Calculated properties

compound & case & method & remark & result \\
\hline
H interstitial defect in the vicinity of the nitrided SiO₂/4H-SiC{0001} polar-face interface & 4.9 Å into the 4H-SiC from interface 1, the Si face, (0001), of 4H-SiC against nitrided SiO2, bonded to 1 C + 1 Si at charge +1, bonded to 2 Si at charge -1 & hybrid DFT (HSE06) & one site in one model; its depth differs with its charge; this method missed its lab check & defect level (+1/-1) above EV of 4H-SiC 1.97 eV; EC − E(+1/-1) for 4H-SiC 1.17 eV; (+1/-1) charge transition level above the a-SiO₂ VBM 4.47 eV; (+1/-1) charge transition level below the CBM of amorphous SiO₂ 3.00 eV \\
CN adlayer on the Ni/Si-terminated NiSi(010) surface (b < a < c) & in-plane cell area 1.16 nm² & rev-vdW-DF2 & not checked against measurements; the surface itself rearranges & mean formation energy per adsorbate at 3.5 per nm², referenced to CH₄(g), NH₃(g) and H₂(g) 2.06 eV \\
gas-phase reaction AlBrCl2 → AlBrCl + Cl & - & RPBE//PBE0-D3(BJ) & not checked against measurements & ΔH_rxn at 298 K 435.8 kJ mol⁻¹ \\
gaseous Ta(OH)2 & name: dihydroxotantalum & ωB97M-V without VV10//ωB97X-D3(BJ) & a ground state's spin is unsure & dipole moment μ 0.03 D \\
an isolated pair of neutral Ti and La atoms & lowest electronic state found, the interaction energy over the bare nuclei's repulsion & scalar-relativistic r²SCAN & not checked against measurements; r2SCAN's free Ti atom has a configuration that isn't the lowest in CCSD(T); r2SCAN's free La atom has a configuration that isn't the lowest in CCSD(T) & screening function at r = 1 Å 0.00882; screening function at r = 1.1 Å 0.00620; screening function at r = 1.2 Å 0.00442; screening function at r = 1.3 Å 0.00311; screening function at r = 1.4 Å 0.00213; screening function at r = 1.5 Å 0.00141 \\
amorphous InGaZnO₄ cooled from the melt at 3 K/ps & O atom (bonded to 1 In, 1 Ga and 2 Zn at 1.86 to 2.51 Å), undefected host, quenched structure no. 2 & LAK on r²SCAN geometries & such values missed their lab check; a learned potential made the glass & ¹⁷O NMR quadrupolar coupling parameter C_Q -1.87 MHz \\
reaction Rh(Me-amd)(CO)2* + O* → Rh(Me-amd)(CO)* + CO2* on Rh(111) & Me-amd: N,N'-dimethylacetamidinate & rev-vdW-DF2 & this method missed its lab check; the saddle is only one stage's, and another may be higher; DFT didn't follow the whole path & transition-state energy relative to the separately adsorbed reactants 1.62 eV \\
Si & F interstitial paired with substitutional S, charge +1, C1 symmetry, atom: the defect's S, with 3 Si and 1 F as neighbours & DFT (r2SCAN) & - & Einstein frequency along the stiffest axis (all other atoms fixed) 298 cm-1; Einstein wavenumber along the intermediate principal axis (all other atoms fixed) 292 cm-1; Einstein wavenumber along the softest principal axis (all other atoms fixed) 260 cm-1 \\